We ran r2SCAN-D4//ωB97X-D3(BJ) on the vapor-phase addition of H₂O to MoO₂(C5H7O2)2 to form MoO(C5H7O2)2(OH)₂ (acac: acetylacetonate) (remark: not checked against measurements) and found that its ΔrH(298 K) is 36.0 kJ mol⁻¹.
When the gas-phase oxidative addition Ru(C6H6) + HF → RuH(C6H6)F is calculated with CCSD(T)//ωB97X-D3(BJ) (ωB97X-V for some structures) (remark: the same calculation in ωB97M-V missed its lab check on transition metals' reaction enthalpies), the ΔrH(298 K) is -165.5 kJ mol⁻¹.
We ran PW6B95-D3(BJ)//ωB97X-D3(BJ) on the metathesis reaction Pt(CH₂CHCH₂)₂ + SiCl(CH₃)₃ → Pt(CH₂CHCH₂)Cl + Si(CH₂CHCH₂)(CH₃)₃ in the gas phase (remark: not checked against measurements) and found that its ΔrH(298 K) is 86.4 kJ mol⁻¹.
We ran ωB97M-V//ωB97X-D3(BJ) on the gas-phase abstraction IrH(PF3)4 + H → Ir(PF3)4 + H2 (remark: this method missed its lab check on transition metals' reaction enthalpies; strong spin-orbit coupling is left out) and found that its ΔrH(298 K) is -79.5 kJ mol⁻¹, its reaction Gibbs energy ΔrG at 100 °C and 1 bar is -87.7 kJ mol⁻¹, its reaction Gibbs energy ΔrG at 200 °C and 1 bar is -89.8 kJ mol⁻¹, its reaction Gibbs energy ΔrG at 300 °C and 1 bar is -91.9 kJ mol⁻¹ and its reaction Gibbs energy ΔrG at 400 °C and 1 bar is -93.8 kJ mol⁻¹.
We ran PBE0-D3(BJ)//ωB97X-D3(BJ) on the gas-phase silylation MoCp2Cl2 + SiH4 → Mo(SiH3)Cp2Cl + HCl (remark: not checked against measurements) and found that its ΔrH(298 K) is 3.1 kJ mol⁻¹.
We ran ωB97M-V//ωB97X-D3(BJ) on the metathesis reaction CoCl₂ + AlH(CH₃)₂ → CoHCl + Al(CH₃)₂Cl in the gas phase (remark: not checked against measurements) and found that its ΔrH(298 K) is -16.5 kJ mol⁻¹, its reaction Gibbs energy ΔrG at 100 °C and 1 bar is -18.9 kJ mol⁻¹, its reaction Gibbs energy ΔrG at 200 °C and 1 bar is -20.2 kJ mol⁻¹, its reaction Gibbs energy ΔrG at 300 °C and 1 bar is -21.6 kJ mol⁻¹ and its reaction Gibbs energy ΔrG at 400 °C and 1 bar is -23.1 kJ mol⁻¹.
When the gas-phase insertion WO2Cl2 + SiHCl → WO2(SiHCl2)Cl is calculated with r2SCAN-D4//ωB97X-D3(BJ) (remark: the same calculation in ωB97M-V missed its lab check on transition metals' reaction enthalpies), the ΔrH(298 K) is -170.0 kJ mol⁻¹.
We ran ωB97M-V//ωB97X-D3(BJ) on the gas-phase abstraction Ru(cod)(CO)3 + Cl → Ru(cyclo[CH2CH2CHCHCH2CHCHCH])(CO)3 + HCl (cod: 1,5-cyclooctadiene) (remark: this method missed its lab check on transition metals' reaction enthalpies) and found that its ΔrH(298 K) is -78.5 kJ mol⁻¹, its reaction Gibbs energy ΔrG at 100 °C and 1 bar is -89.9 kJ mol⁻¹, its reaction Gibbs energy ΔrG at 200 °C and 1 bar is -93.0 kJ mol⁻¹, its reaction Gibbs energy ΔrG at 300 °C and 1 bar is -96.2 kJ mol⁻¹ and its reaction Gibbs energy ΔrG at 400 °C and 1 bar is -99.3 kJ mol⁻¹.
When the gas-phase reaction HfCp2Cl2 + Si(NH2)4 → Hf(NH2)CpCl2 + Si(NH2)3(cyclo[CHCHCHCHCH]) (second reactant: a molecular model of an amino group; surface modeled: silicon nitride) is calculated with PW6B95-D3(BJ)//ωB97X-D3(BJ) (remark: not checked against measurements), the ΔrH(298 K) is 130.4 kJ mol⁻¹.
We ran PW6B95-D3(BJ)//ωB97X-D3(BJ) on the gas-phase protolysis Cu(hfac)(vtms) + CH3OH → Cu(CH3O)(vtms) + Hhfac (Hhfac: hexafluoroacetylacetone (enol), hfac: hexafluoroacetylacetonate, vtms: vinyltrimethylsilane, SiC5H12) (remark: the same calculation in ωB97M-V missed its lab check on transition metals' reaction enthalpies) and found that its ΔrH(298 K) is 139.0 kJ mol⁻¹.
We ran PW6B95-D3(BJ)//ωB97X-D3(BJ) on the gas-phase ligand exchange Rh(C2H4)2(acac) + SiH2Cl2 → Rh(C2H4)2Cl + SiH2ClOC(CH3)(CHC(CH3)(O)) (acac: acetylacetonate) (remark: not checked against measurements) and found that its ΔrH(298 K) is 63.0 kJ mol⁻¹.
We ran r2SCAN-D4//ωB97X-D3(BJ) on the gas-phase oxidative addition Ru(acac)2(CO) + HI → RuH(acac)2I(CO) (acac: acetylacetonate) (remark: the same calculation in ωB97M-V missed its lab check on transition metals' reaction enthalpies; a species has a lower, rearranged form) and found that its ΔrH(298 K) is -30.1 kJ mol⁻¹.